First-principles data

r²SCAN+U predicts that perovskite YVO3 (#62) has a swelling on filling with Li of 11.9 %, a mean voltage on filling with Li of -0.09 V, an energy above rivals once filled with Li of 200 meV per atom and a mean binding energy of Li in the voids of -0.09 eV.
r2SCAN gives MgCu6Al6 (Immm) a swelling on filling with Li of 29.9 %, a mean voltage on filling with Li of 0.04 V, a mean binding energy of Li in the voids of 0.04 eV, a Li atoms taken up per formula unit of 4 and an energy above rivals once filled with Li of 71 meV per atom.